Computed values

hexagonal TiMoAlC [P63mc], (11-20) facet, film thickness 4.5 Å
functional: PET-OMAD-S (machine-learned potential)
surface energy σ: 2.7 J/m^2

hexagonal Zr2TiNbN4 [P-6m2], (11-20) facet, film thickness 6.1 Å
functional: PET-MAD-S 1.6 (machine-learned potential)
surface energy σ: 2.6 J/m^2